Computed values

Task: estimate the PBEsol result for SnRu4N2O (space group No. 187).
Answer: density of states within about 0.2 eV of the Fermi level 0.970 states/eV per atom

Task: estimate the SevenNet-0+D3(BJ) (machine-learned potential) result for MgKPCl6 (space group No. 149).
Answer: volume 26.4 Å³ per atom